DFT-LDA predicts that YTiNbO₆ (P2₁/c) has a magnetization M of 0.00 μB per atom.
r2SCAN, from the Fermi surface gives YbPtGa₂ (Cmcm) an average plasma frequency of 4.14 eV.
r2SCAN meta-GGA predicts that ScTe₂O₅Cl (P1̄) has a clamped-ion dielectric permittivity ε(∞) of 4.15.
optB86b-vdW gives CaAuI (P4/nmm) a magnetization M of 0.00 μB per atom.
GGA-PBE predicts that Au₃Tl₂Bi (P6̄m2) has a ρ of 12.46 g cm⁻³, an E_compound − E_competing phases of 105 meV/atom, an E_coh per atom of 2.56 eV per atom and a total DOS at the Fermi energy of 0.47 per eV per atom.
r2SCAN+rVV10 gives Cd₅Zr₂Se₄Cl₁₀ (P2) a volume per atom of 27.7 A^3/atom.
r2SCAN meta-GGA gives CoNi₃P₁₂ (R3̄) a mean absorption cross section per unit volume of a small sphere in water at wavelengths from 700 to 1350 nm of 5.4 μm² per μm³ and a mean absorption cross section per unit volume of a small sphere in water at wavelengths from 400 to 700 nm of 7.9 μm² per μm³.
r2SCAN+rVV10 predicts that LaCdAsI2 (R3m) has an electron density-of-states effective mass of 3.33 mₑ, a minimum directional electron effective mass of 1.11 mₑ, a heaviest principal electron mass of 1.99 mₑ, an energy of the next band above the CBM at the same k-point, relative to the CBM of 0.80 eV, a density of states effective mass of holes mdh of 4.29 mₑ and an effective hole mass mh* along the direction of smallest mass of 1.70 mₑ.
GGA-PBEsol gives Al₈C₃N₄ (R3̄m) a PBEsol orientation-averaged coefficient of linear thermal expansion α at 300 K in the full quasiharmonic approximation of 4.4 ppm/°C and a fraction of the positive thermal expansion canceled by negative-Grüneisen modes at 300 K (PBEsol) of 4 %.
r2SCAN+rVV10 predicts that Mg₃PbS (Pm3̄m) has a ρ of 4.62 g cm⁻³, an E_coh per atom of 2.75 eV per atom and a total DOS at the Fermi energy of 0.079 per eV per atom.
r2SCAN meta-GGA gives delafossite AgRhO2 (R-3m) a ρ of 7.91 g cm⁻³, an E_compound − E_competing phases of -1 meV/atom and an E_coh per atom of 4.22 eV per atom.
r2SCAN meta-GGA predicts that MgHfAl₂ (P4/mmm) has a ρ of 5.95 g cm⁻³, an E_coh per atom of 4.11 eV per atom and a total DOS at the Fermi energy of 0.274 per eV per atom.
optB86b-vdW gives TlGeIBr₂ (Cm) a volume per atom of 35.9 A^3/atom.
r2SCAN meta-GGA predicts that GeB₂O₃(OH)₂ (Cm) has an enthalpy of formation of -1.78 eV per atom.
GGA-PBE gives YCCl (C2/m) an enthalpy of formation of -1.29 eV per atom.
r2SCAN meta-GGA gives Li₂MgCd₃ (Cmmm) a volume per atom of 19.0 A^3/atom.
Boltzmann equation in r2SCAN gives ZrCoAs (F-43m) (temperature: 300) an orientationally averaged κ_lat at 300 K from r2SCAN of 23.4 W/m·K.
Boltzmann equation in PET-MAD, on a structure that the potential relaxed and DFT didn't gives CsCuTeO3 (C2/m) (temperature: 300) a mean phonon thermal conductivity κph at 300 K from the Peierls-Boltzmann equation with a learned interatomic potential of 0.71 W/m·K, a largest eigenvalue of the κl tensor at 300 K (MLIP + BTE) of 1.05 W/m·K, a phonon thermal conductivity κph in the direction where it is lowest, from the Boltzmann equation with an ML potential at 300 K of 0.44 W/m·K, a max-to-min anisotropy ratio of the phonon thermal conductivity at 300 K from BTE calculations with a machine-learned force field of 2.37, an isotropic average of κl at 300 K in the absence of isotopic disorder (MLFF-based Boltzmann transport calculation) of 0.71 W/m·K and a mean relative phonon linewidth at 300 K (BTE, machine-learning potential) of 4.7 %.
r2SCAN meta-GGA gives Zr4Tc3Pt (Im-3m) an enthalpy of formation of -0.63 eV per atom.
crystal optics for second-harmonic generation (r2SCAN+rVV10's bands, shifted to HSE06's gap) predicts that Zn(IO3)(NO3) (P3) (wavelength: 800) has a spatial walk-off in the optimum phase-matching direction for SHG of 800 nm light of 7.8 degrees, a birefringence (λ = 800 nm) of 0.209 and a min. phase-matched λ2ω of 287 nm.
GGA-PBEsol gives SrRhCuGe₂ (I4̄m2) a ρ of 7.19 g cm⁻³ and a total DOS at the Fermi energy of 0.61 per eV per atom.
r2SCAN meta-GGA predicts that Ba₄Al₄Si₄H₃ (P3m1) has a ρ of 3.80 g cm⁻³, an E_coh per atom of 3.73 eV per atom and a total DOS at the Fermi energy of 0.05 per eV per atom.
r2SCAN, for the best-conducting or the mean polarisation predicts that AgO (P4₂/mmc) has a lowest plasmon energy (best-conducting or mean polarization) of 1.63 eV.
r2SCAN meta-GGA gives NiSiS (Pca2₁) a ρ of 4.71 g cm⁻³, an E_compound − E_competing phases of 176 meV/atom and an E_coh per atom of 4.56 eV per atom.
r2SCAN meta-GGA predicts that NaTl₂ScF₆ (Fm3̄m) has a clamped-ion dielectric permittivity ε(∞) of 2.92.
r2SCAN+rVV10 gives Zr₂As₃Se (P4mm) a calculated bandgap of 0.00 eV.
r2SCAN meta-GGA gives CaAu5 (F-43m) a ρ of 14.38 g cm⁻³, an E_compound − E_competing phases of 1 meV/atom, an E_coh per atom of 3.64 eV per atom and a total DOS at the Fermi energy of 0.25 per eV per atom.
r2SCAN+rVV10 predicts that Cs₂NiSb₂ (Cmcm) (remark: the magnetic order is undecided) has a maximum atomic magnetic moment μ_max of 0.46 μB, a saturation magnetization of 0.00 T, a magnitude of the spin polarization at the Fermi level of 0.0 % and a min(E_non-FM) − EFM of -3 meV per magnetic atom.
GGA-PBEsol gives Ti4In2ON (P-3m1) a phonon-limited temperature coefficient of resistivity α (300 K) of 0.40 % per K.
r2SCAN meta-GGA predicts that the (0001) surface of YSnP2 (R-3m) has a surface energy σ of 0.32 J/m².
HSE06 hybrid DFT predicts that Li₆Mg₅In₄Cl₂₀ (I4/mmm) has a calculated bandgap of 4.49 eV.
r2SCAN meta-GGA gives KLaGeS4 (P21) a ρ of 3.31 g cm⁻³, an E_compound − E_competing phases of -35 meV/atom and an E_coh per atom of 4.45 eV per atom.